With r2SCAN with HSE06 band edges, we obtain for the point defect W$_{Al}$ in YAl$_{3}$N$_{4}$ (Cm, monoclinic) (chemically ordered alloy, 2a site, 4 N neighbors, mean bond length 1.96 Å) (remark: an unsure finite-size correction) an E$_{ZPL}$ (electron capture, initial charge +3) of 1.89 eV, a relaxation energy for electron capture in charge state +3 of 0.83 eV, a mean energy of the phonons coupled to electron capture by a center of charge +3 of 77 meV, a lower limit of the Huang-Rhys parameter for electron capture at q = +3 of 10.7, a classical energy barrier to non-radiative electron capture by the defect in charge state +3 of 0.34 eV and a PL FWHM (300 K, electron capture, initial charge +3) of 0.62 eV.

Calculations on the point defect Y$_{Si}$ in β-Si$_{3}$N$_{4}$ (P6$_{3}$/m, hexagonal) with DD-RSH-CAM (remark: this method missed its lab check on levels) yield an E$_{ZPL}$ (electron capture, initial charge 0) of 5.57 eV, a relaxation energy for electron capture in charge state 0 of 2.35 eV, a PL band maximum ħω_max for radiative capture of a CBM electron in charge state 0 of 3.22 eV and a PL FWHM (300 K, electron capture, initial charge 0) of 0.98 eV.

With r2SCAN+rVV10 with HSE06 band edges, we obtain for the point defect Sn$_{Se}$ in monoclinic As$_{2}$Se$_{3}$ (P2$_{1}$/c, monoclinic) (occupying 4e with 2 As neighbours at an average 2.41 Å) (remark: a charge may not be stable) an E$_{ZPL}$ (electron capture, initial charge +1) of 1.25 eV, a relaxation energy for electron capture in charge state +1 of 0.18 eV, a mean energy of the phonons coupled to electron capture by a center of charge +1 of 16 meV, a lower limit of the Huang-Rhys parameter for electron capture at q = +1 of 11.0, a classical energy barrier to non-radiative electron capture by the defect in charge state +1 of 1.61 eV and a PL FWHM (300 K, electron capture, initial charge +1) of 0.23 eV.

Calculations on P on Ga's site in zinc-blende GaAs (F-43m) with r2SCAN with HSE06 band edges yield an E$_{ZPL}$ (electron capture, initial charge +2) of 0.81 eV.

With DFT-HSE06, we obtain for the point defect Na$_{In}$ in bixbyite In$_{2}$O$_{3}$ (Ia$\bar{3}$, cubic) (24d site, 6-fold O coordination, mean distance 2.19 Å) an E$_{ZPL}$ (electron capture, initial charge +1) of 1.36 eV, a relaxation energy for electron capture in charge state +1 of 1.44 eV, a mean energy of the phonons coupled to electron capture by a center of charge +1 of 98 meV, a lower limit of the Huang-Rhys parameter for electron capture at q = +1 of 14.7 and a classical energy barrier to non-radiative electron capture by the defect in charge state +1 of 0.00 eV.

Calculations on the point defect Co$_{Al}$ in ordered In$_{0.125}$Al$_{0.875}$N (Cm, monoclinic) (atomically ordered alloy, substitution at the 4b Wyckoff site, 4 neighbouring N atoms, average site–N distance 1.89 Å) with DD-RSH-CAM (remark: this method missed its lab check on levels) yield an E$_{ZPL}$ (electron capture, initial charge 0) of 2.82 eV, a relaxation energy for electron capture in charge state 0 of 0.74 eV, a mean energy of the phonons coupled to electron capture by a center of charge 0 of 88 meV, a lower limit of the Huang-Rhys parameter for electron capture at q = 0 of 8.4, a classical energy barrier to non-radiative electron capture by the defect in charge state 0 of 1.46 eV and a PL band maximum ħω_max for radiative capture of a CBM electron in charge state 0 of 2.08 eV.

Calculations on the point defect Si$_{i}$ in ZnSe with DD-RSH-CAM (remark: a lower state may be missing; a charge may not be stable; this method missed its lab check on levels) yield a 0–0 transition energy for hole capture starting from charge state +1 of 1.92 eV, a lattice relaxation energy for hole capture by the +1 charge state of 0.90 eV, a mean energy of the phonons coupled to hole capture by a centre of charge +1 of 20 meV, a HR factor S, lower limit (h⁺ capture, charge state +1) of 46.1, a classical hole capture barrier (q = +1) of 0.29 eV and a PL band maximum ħω_max for radiative capture of a VBM hole in charge state +1 of 1.02 eV.

With DD-RSH-CAM, we obtain for Cr on Ti's site in rutile TiO2 (P42/mnm) (remark: this method missed its lab check on levels) an E$_{ZPL}$ (electron capture, initial charge 0) of 3.35 eV, a relaxation energy for electron capture in charge state 0 of 1.02 eV, a mean energy of the phonons coupled to electron capture by a center of charge 0 of 87 meV, a lower limit of the Huang-Rhys parameter for electron capture at q = 0 of 11.7, a classical energy barrier to non-radiative electron capture by the defect in charge state 0 of 1.34 eV and a PL band maximum ħω_max for radiative capture of a CBM electron in charge state 0 of 2.33 eV.

With DFT-HSE06, we obtain for the point defect Na$_{i}$ in Al$_{7}$BN$_{8}$ (Cm, monoclinic) (ordered phase of the alloy) (remark: a lower state may be missing; the carriers may be the host's own; this method missed its lab check on levels) a 0–0 transition energy for hole capture starting from charge state 0 of 4.20 eV, a lattice relaxation energy for hole capture by the 0 charge state of 1.80 eV, a PL band maximum ħω_max for radiative capture of a VBM hole in charge state 0 of 2.40 eV and an emission linewidth at 300 K for hole capture by the 0 charge state of 0.92 eV.

With r2SCAN with HSE06 band edges, we obtain for the point defect As$_{i}$ in GaP (remark: a lower state may be missing) a 0–0 transition energy for hole capture starting from charge state -1 of 1.35 eV, a lattice relaxation energy for hole capture by the -1 charge state of 0.26 eV, a mean energy of the phonons coupled to hole capture by a centre of charge -1 of 27 meV, a HR factor S, lower limit (h⁺ capture, charge state -1) of 9.9, a classical hole capture barrier (q = -1) of 1.12 eV and an emission linewidth at 300 K for hole capture by the -1 charge state of 0.29 eV.

Calculations on the point defect Sr$_{Si}$ in zinc-blende Ge$_{0.5}$Si$_{0.5}$ (F$\bar{4}$3m, cubic) with DFT-HSE06 (remark: not converged with the cell's size; a charge may not be stable) yield a 0–0 transition energy for hole capture starting from charge state -1 of 0.63 eV.

With r2SCAN+rVV10 with HSE06 band edges, we obtain for the point defect Hf$_{Mo}$ in 2H-MoSe$_{2}$ a 0–0 transition energy for hole capture starting from charge state -2 of 0.72 eV, a lattice relaxation energy for hole capture by the -2 charge state of 0.02 eV and an emission linewidth at 300 K for hole capture by the -2 charge state of 0.07 eV.